Simulation summary

β-pyrochlore CsOs2O6, +1.5% biaxial strain in the (001) plane by GGA-PBEsol => V/N 14.6 A^3/atom
SnPtSe4, 2D sheet by GGA-PBEsol => ionization energy 5.44 eV